{"formula": "bare buckled-dimer Si(100)-p(2×2) + F (5.1 nm⁻²)", "case": "recoil ejection of F from the surface, individual trajectory of fluorine recoiling perpendicularly outward from the very top of the slab, initial kinetic energy 6.887 eV, 1 F–Si bond to the surface, 0 K, 1.18 nm² cell", "xc": "r2SCAN molecular dynamics", "force pulling the F back (at 6.74 fs) [eV/Å]": 4.13, "force pulling the F back (at 14.88 fs) [eV/Å]": 3.14, "force pulling the F back (at 25.3 fs) [eV/Å]": 1.96, "force pulling the F back (at 36.26 fs) [eV/Å]": 1.13, "force pulling the F back (at 52.2 fs) [eV/Å]": 0.43}
{"formula": "TiN (100) (bare starting surface, added fluorine coverage 8.4 nm⁻²)", "case": "recoil ejection of F from the surface, individual trajectory of fluorine recoiling perpendicularly outward from the very top of the slab, initial kinetic energy 6.553 eV, 1 F–Ti bond to the surface, 0 K, 0.71 nm² cell", "xc": "r2SCAN molecular dynamics", "force pulling the F back (at 6.92 fs) [eV/Å]": 3.90, "force pulling the F back (at 15.3 fs) [eV/Å]": 2.98, "force pulling the F back (at 24.01 fs) [eV/Å]": 1.91, "force pulling the F back (at 36.91 fs) [eV/Å]": 0.80, "force pulling the F back (at 52.22 fs) [eV/Å]": 0.26}